vdW-DF-C09 run on triclinic copper(II) tungstate, Ru dopant on a Cu site (RuCu), substituted fraction x = 1/4 (remark: not the ground state) finished: density of states within about 0.4 eV of the Fermi energy = 0.454 states/eV per atom, spin polarization near EF = -52.90 %, M_tot per cell = 2.997 μB, maximum site-projected spin moment = 0.981 μB
HSE run on Ca4RhAg3 (R-3m), (10-10) surface plane, slab thickness = 7.3 Å finished: computed band gap = 0.00 eV
evGW0@r2SCAN run on Pb3SnTe4 (R-3m), Se substituting for Te (next to 3 Pb and 3 Sn), 1 in 16 (remark: doubtful: the cells may differ in a second way, such as a distortion that only some of them made, so their differences needn't come from the stated change) finished: computed maximum gap around the Fermi energy = 0.696 eV, computed energy of the lowest unoccupied state relative to the highest occupied state = 0.696 eV
AM05 run on Pt4CuAl7 (R3m), neutral vacant Pt site (VPt) (site 3 of 4), 48-atom cell, chemical potentials of the pure elements (remark: doubtful: it includes the strain energy of another functional's geometry) finished: ΔEf = 3.29 eV
GGA-PBEsol run on Mg14YMn (P-6m2), neutral vacant Mg site (VMg) (next to 10 Mg and 2 Y), 32-site supercell (remark: doubtful: the result may have an error that comes from the set-up or the analysis) finished: maximum site-projected spin moment = 3.874 μB
GGA-PBEsol run on Bi2TiO5 (Cmc21), P substituting for O (1-fold site), 1 in 20 finished: M_tot per cell = 1 μB, maximum site-projected spin moment = 0.391 μB
GGA-PBEsol run on Hg2Zn4SeTe5 (Cm), Al dopant on a Hg site (AlHg) (next to 2 Se and 2 Te), substituted fraction x = 1/6 (remark: doubtful) finished: substitution energy = -0.20 eV
PBEsol+D3(BJ) run on Rb2CuCl2Br2 (P2_1/c) (remark: doubtful: the k-mesh, or the interpolation on it, may be too coarse) finished: maximum site-projected spin moment = 0.000 μB
HSE run on sodium hexachloromolybdate(III) (Na3MoCl6) (P-31c) finished: computed maximum gap around the Fermi energy = 3.750 eV, computed energy of the lowest unoccupied state relative to the highest occupied state = 3.750 eV, maximum site-projected spin moment = 2.328 μB
Hartree-Fock run on Mg2HgZnS4 (P3m1), Tl substituting for Hg, 1 in 4 (remark: doubtful) finished: computed maximum gap around the Fermi energy = 5.703 eV, computed energy of the lowest unoccupied state relative to the highest occupied state = 5.703 eV
PET-OMAD-S (machine-learned potential) run on AgAuSn8 (C222) finished: ΔHf = -0.06 eV atom⁻¹
HSE run on Sc2Zr2Ag (I4/mmm), (110) surface, 6.7 Å film (remark: doubtful: it includes the strain energy of another functional's geometry) finished: surface energy γ = 1.24 J m⁻²